W3TaO8 (space group #10) / PET-OMAD-S (machine-learned potential) (remark: without LO-TO splitting) / top zone-centre optical mode 730 cm-1
CoMn2SnO6 (space group #146) / MACE-MPA-0 (machine-learned potential) (remark: without LO-TO splitting) / top zone-centre optical mode 548 cm-1
CoPt3GeSi3 (space group Pm) / PET-OMat-S (machine-learned potential) (remark: without LO-TO splitting) / top zone-centre optical mode 398 cm-1
PtRh3CuAl3 (space group #99) / PET-OMat-S (machine-learned potential) (remark: without LO-TO splitting) / top zone-centre optical mode 372 cm-1
CdCl2-type NiCl2 / rev-vdW-DF2 (remark: without LO-TO splitting) / top zone-centre optical mode 260 cm-1
Sb2S2Te (space group #139) / PET-OMat-S (machine-learned potential) (remark: without LO-TO splitting) / top zone-centre optical mode 267 cm-1
MnCd4S5 (space group #156) / SevenNet-l3i5 (machine-learned potential) (remark: without LO-TO splitting) / top zone-centre optical mode 296 cm-1
CdHgSSe (space group #156) / r2SCAN (remark: without LO-TO splitting) / top zone-centre optical mode 255 cm-1